| crystal | symmetry | system | expt. | functional | remark | result |
|---|---|---|---|---|---|---|
| rock-salt YN | - | (001) biaxial strain, ε = +1.5% | unstrained YN (Fm-3m): band gap 1.5 eV | HISS | - | computed band gap 1.6 eV |
| Sc4GaPS2 | P2/m | - | - | HSE06 | - | computed band gap 0.0 eV |
| ScKSe2 | R-3m | - | - | HSE06 | - | computed band gap 2.3 eV |
| Al4CoAs4Se | R3m | - | - | HSE06 | - | calculated density 3.954 g cm⁻³; average nearest-neighbor distance ⟨d_NN⟩ 2.444 Å; lattice parameter a 4.023 Å; lattice constant c 49.04 Å; average nearest-neighbor distance at the 4-coordinate Co site 2.464 Å |
| ordered AlP0.5As0.5 | P-4m2 | at a pressure of 4 GPa | - | HSE12s | - | computed smallest valence-to-conduction band gap at the same k-point 2.033 eV |
| Rh3MgB | P6_3/mmc | - | - | PET-OMAD-S (machine-learned potential) | - | formation energy from the elements -0.4 eV/atom |
| Ca2SeH2 | P-3m1 | - | - | WC | - | computed band gap 1.2 eV |
| ordered PtNiGe0.5Si0.5 | P4mm | - | - | rev-vdW-DF2 | - | formation energy from the elements -0.5 eV/atom |
| SrCs2F4 | I4/mmm | - | - | r²SCAN | - | lowest zone-centre optic mode frequency (negative when imaginary) 34.88 cm^-1 |
| ordered ZrW0.5Mo1.5N3 | P312 | - | - | r²SCAN | - | density of electronic states g(E) within roughly 0.4 eV on either side of the Fermi level 0.313 states/eV per atom |
| GaZnPdSr | R3m | - | - | PET-OMat-S (machine-learned potential) | - | V/N 23 A^3/atom |
| InLaAlSr | P4mm | - | - | HSE06 | - | lowest zone-centre optic mode frequency (negative when imaginary) 81.85 cm^-1 |
| AlGa2ZnBa | I-4m2 | - | - | r²SCAN | - | ρ × λ parallel to the c axis 21.58 10⁻¹⁶ Ω m² |
| Li3AsSe4 | P-43m | - | - | r²SCAN | - | calculated density 3.586 g cm⁻³; average nearest-neighbor distance ⟨d_NN⟩ 2.416 Å; lattice parameter a 5.755 Å; average nearest-neighbor distance at the 4-coordinate Li site 2.548 Å |
| MgY3O | Pm-3m | - | - | PBEsol | without LO-TO splitting | maximum zone-center phonon frequency (no LO-TO splitting) 371 cm^-1 |
| Mg3BN3 | P4/mmm | started as Pmmm | - | PBEsol | doubtful | κ_ph ∥ c at room temperature 10.97 W m⁻¹ K⁻¹ |
| Al2InP3 | Immm | constrained to the GaAl2P3 lattice | - | PBEsol | - | density of electronic states g(E) within roughly 0.2 eV on either side of the Fermi level 0.399 states/eV per atom |
| CrO | P42/mmc | - | - | SevenNet-0 (machine-learned potential) | not the ground state | lowest zone-centre optic mode frequency (negative when imaginary) 141.7 cm^-1 |
| CoYSi | P4/nmm | - | - | PBEsol | - | lattice parameter a 3.899 Å; lattice constant c 6.651 Å; calculated density 5.780 g cm⁻³; average nearest-neighbor distance ⟨d_NN⟩ 2.504 Å |
| ordered Cd0.5Zn0.5Al2O4 | R3m | - | - | r²SCAN+rVV10 | - | V/N 10 A^3/atom |
| Al4Pt2RhAg | P4mm | - | - | SOGGA11 | - | computed band gap 0.0 eV |
| Ni3Mo | Pm-3n | - | - | HISS | - | computed band gap 0.0 eV |
| Sn4Ge7Si | P3m1 | - | - | r²SCAN | without LO-TO splitting | maximum zone-center phonon frequency (no LO-TO splitting) 362 cm^-1 |
| Sn4NiIr | P4/mmm | - | - | PBEsol | - | basal-plane resistivity scaling figure of merit (ρ_0λ) 15.20 10⁻¹⁶ Ω m²; ρ × λ parallel to the c axis 20.40 10⁻¹⁶ Ω m²; ν_H 0.326; aggregate compressional wave velocity V_P 4.170 km s⁻¹; v_t (polycrystal) 2.119 km s⁻¹; Debye temperature from elastic constants 258.2 K |